First-principles data

We ran HSE06 hybrid DFT on tetragonal Bi2Eu2Yb2O [I4/mmm, tetragonal] (1 + 1 superlattice) (remark: 4f moments left out) and found that its largest spin moment on one atom is 6.723 μB.
We ran DFT (PBEsol) on VPdAu [Pmmn] (2 + 2 superlattice) and found that its mean distance from Au to its 12 nearest neighbours is 2.776 Å.
When monoclinic PdIrHf2Si2 [P2_1/c, monoclinic] (2 + 2 superlattice) is calculated with HISS, the density of states within about 0.4 eV of the Fermi level is 0.294 states/eV per atom.
When orthorhombic MnRb2Br2Cl2 [Cmm2, orthorhombic] (2 + 2 superlattice) is calculated with DFT (PBEsol) (remark: not the ground state), the mean distance from Cl to its nearest neighbour is 2.483 Å.
We ran PET-MAD-S 1.6 (machine-learned potential) on trigonal ordered RhAl0.5Ga0.5 [P-3m1, trigonal] (3 + 3 superlattice) and found that its energy of formation is -0.96 eV/atom.
We ran DFT-LDA on orthorhombic Ir5WTa6 [Cmmm, orthorhombic] and found that its calculated band gap is 0.00 eV.
We ran PET-MAD-S 1.6 (machine-learned potential) on cubic ReSSe [F-43m, cubic] and found that its energy of formation is -0.62 eV/atom.
When orthorhombic SnNiLaGe [Cmcm, orthorhombic] is calculated with DFT (PBEsol), the volume is 20.9 Å³/atom.
When cubic Cu3Cr [Pm-3m, cubic] is calculated with vdW-DF-cx (remark: not the ground state), the net moment is 1.03 μB/atom.
We ran rev-vdW-DF2 on monoclinic tin selenide [P2_1/m, monoclinic] (remark: doubtful: the gap is so narrow that the bands may be inverted) and found that its mean electron mass is 0.19 m_e.
We ran DFT (PBEsol) on orthorhombic GaCo2BaAs [Cmme, orthorhombic] (2 + 2 superlattice) and found that its energy of formation is -0.40 eV/atom.
We ran mBJ on trigonal K6OSe2 [P-3m1, trigonal] and found that its median energy of the optical transitions is 7.466 eV.
We ran r2SCAN meta-GGA on tetragonal MgSr3Se2S2 [P4mm, tetragonal] (4 + 4 superlattice) (remark: doubtful: the result may have an error that comes from the set-up or the analysis) and found that its mean electron mass is 0.45 m_e.
When AgCuAuI2Br2 [P-4] (2 + 2 superlattice) is calculated with r2SCAN meta-GGA, the density of states within about 0.4 eV of the Fermi level is 0.809 states/eV per atom.
When YNiCuCd [R3m] is calculated with r2SCAN meta-GGA, the energy of formation is -0.20 eV/atom.
When tetragonal PbPtPdYb [P4/mmm, tetragonal] (2 + 2 superlattice) is calculated with DFT (PBEsol) (remark: doubtful: two programs disagree under PBEsol), the volume is 19.1 Å³/atom.